First-principles data

When rhombohedral Hg2In8SnSe3S13 (space group No. 160) is calculated with DFT-r2SCAN, the theoretical lowest direct bandgap is 0.49 eV.
When the (0001) trigonal IrTe2 surface (space group No. 164) is calculated with rev-vdW-DF2, the E_surf is 0.40 J m-2.
We ran DFT-r2SCAN on the (21-31) rhombohedral Sc2MnAl3 surface (space group No. 166) and found that its vacuum work function is 3.72 eV.
We ran r2SCAN+rVV10 on the (100) surface of Tl3CdBr2Cl3 (space group C2/m) and found that its IP is 5.71 eV.